Computed values

Crystal	Space group	Method	Result
orthorhombic ZrNbTiGe2	Cmmm, no. 65	DFT-LDA	calculated band gap 0.00 eV
rhombohedral Cd7HgS7Se	R3m, no. 160	r2SCAN meta-GGA	length of lattice vector a 4.182 angstrom; cell length c 82.02 angstrom